First-principles data

ordered Hf$_{0.5}$Zr$_{0.5}$O$_2$ (space group P2$_1$, no. 4), Zr-site P (PZr), ordered compound, μ$_i$ set to the pure elements | hybrid DFT (HSE06) (remark: a hybrid suits this metal reservoir poorly; not checked against measurements) | formation energy ΔE$_f$ with the Fermi level at the center of the bandgap 6.53 eV | stable charge state q at midgap E$_F$ 1 e | ΔE$_f$(q = +1) with the Fermi energy at the VBM 3.66 eV | ΔE$_f$(q = -1) with the Fermi energy at the VBM 10.32 eV
3C-SiC (space group F-43m), Pb on C's site, with the pure elements as reservoirs | hybrid DFT (HSE06) (remark: not checked against measurements) | formation energy ΔE$_f$ with the Fermi level at the center of the bandgap 9.53 eV | stable charge state q at midgap E$_F$ 0.00 e | ΔE$_f$(q = +3) with the Fermi energy at the VBM 7.41 eV | ΔE$_f$(q = +2) with the Fermi energy at the VBM 7.77 eV | ΔE$_f$(q = +1) with the Fermi energy at the VBM 8.43 eV | ΔE$_f$(q = 0) with the Fermi energy at the VBM 9.53 eV